In2Ga4Te3SSe2 [Cm, monoclinic] / r2SCAN+D3(BJ) / hole eff. mass (directional harmonic avg.): 0.770 m₀ / energy of mixing ΔE_mix (reference states: InGa2Te2Se and InGa2S2Se, both in space group Cm): 17.44 meV/atom
ordered Sn0.2Ge0.8S0.8Te0.2 [R3m, rhombohedral], (11-20) facet, film 7.8 angstroms in thickness / DFT-r2SCAN (remark: doubtful: it includes the strain energy of another functional's geometry) / surface energy γ: 0.06 J/m²
ScPtGa [P-6m2, hexagonal] / DFT-r2SCAN / average DOS within approximately ±0.4 eV of the Fermi level: 0.541 states/eV per atom
VMoN2 [P-6m2, hexagonal], (11-20) facet, film 7.0 angstroms in thickness / PET-OMAD-S (machine-learned potential) / surface energy γ: 2.83 J/m²
Ba2CdSb2 [Ibam, orthorhombic] / DFT-HSE06 / E_f: -1.02 eV per atom
In4BiTe3 [I4/mmm, tetragonal], V_In (q = 0) defect (next to 1 Bi and 5 Te), supercell of 32 atoms / AM05 / average DOS within approximately ±0.4 eV of the Fermi level: 0.356 states/eV per atom
YbCuBi [P6_3mc, hexagonal], (10-10) facet, film 4.0 angstroms in thickness / DFT-r2SCAN / surface energy γ: 0.85 J/m²
L21 FeCo2Ga, Sb_Co defect, on 1 of 16 sublattice sites / MACE-MPA-0 (machine-learned potential) / substitution energy: 2.98 eV
ordered SnS1.5Te0.5, V_Sn (q = 0) defect (next to 5 S and 1 Te) in a sheet, 36-atom supercell, referenced to the pure elements / DFT (LDA) (remark: doubtful: it includes the strain energy of another functional's geometry) / E_f: 2.02 eV
ordered YSc0.5In0.5N2 [Pmm2, orthorhombic] / vdW-DF3-opt2 (remark: doubtful: it includes the strain energy of another functional's geometry) / E_f: -1.44 eV per atom
Nb5SnGe2 [Fmmm], neutral Nb-on-Sn antisite, 32-atom cell / DFT-r2SCAN / average nearest-neighbor outward relaxation at the defect site: -0.039 Å / largest displacement magnitude among host-lattice atoms: 0.076 Å
Cs2MgI4 [I4/mmm, tetragonal], (100) facet, film 11.6 angstroms in thickness / DFT-HSE06 / surface energy γ: 0.09 J/m²
Mg4GaSn3 [P4/mmm, tetragonal], Sn_i (q = 0) defect, 32-atom supercell, referenced to the pure elements / PET-OMat-S (machine-learned potential) / E_f: 0.72 eV
Ir2Rh9Pt [P4/mmm], neutral H interstitial, 48-atom cell / DFT-r2SCAN (remark: doubtful: the result may have an error that comes from the set-up or the analysis) / average DOS within approximately ±0.4 eV of the Fermi level: 1.243 states/eV per atom
BaPdAlSi2 [I-4m2, tetragonal], (100) facet, film 8.6 angstroms in thickness / v2-sregTM / average DOS within approximately ±0.2 eV of the Fermi level: 0.401 states/eV per atom
TaGaOCl4 [C2, monoclinic], 2D sheet, 3L / DFT-HSE06 / ionisation energy: 7.48 eV
Ni5InP [P4/mmm, tetragonal], Co_Ni defect (12-fold site), on 1 of 20 sublattice sites / r2SCAN+rVV10 / average DOS within approximately ±0.4 eV of the Fermi level: 0.548 states/eV per atom
TaMoCuAl8 [Cm] / r2SCAN-L / average DOS within approximately ±0.4 eV of the Fermi level: 0.244 states/eV per atom
SrYAu2Zn2 [P-3m1, trigonal], (11-20) facet, film 9.1 angstroms in thickness / DFT-PBEsol / work function Φ: 3.44 eV
AgCd2GaO4 [I-42m, tetragonal], (100) facet, film 5.1 angstroms in thickness / DFT-r2SCAN / surface energy γ: 1.23 J/m²
CaPtCuGa2 [P4/nmm, tetragonal], (100) facet, film 4.3 angstroms in thickness / r2SCAN+SOC / work function Φ: 3.24 eV
Au4AgCu2Sn5 [P3m1, trigonal], Pt_Au defect (site 2 of 4), on 1 of 12 sublattice sites / mBEEF / average DOS within approximately ±0.4 eV of the Fermi level: 0.368 states/eV per atom
LiCoPO4 [C2/c], neutral P-on-Li antisite, 42-atom cell / DFT-r2SCAN / average nearest-neighbor outward relaxation at the defect site: 0.143 Å / largest displacement magnitude among host-lattice atoms: 0.256 Å
InGaZnO4 [R3m, rhombohedral], Hg_In defect, on 1 of 4 sublattice sites / DFT-HSE06 (remark: doubtful: it includes the strain energy of another functional's geometry) / substitution energy: 5.41 eV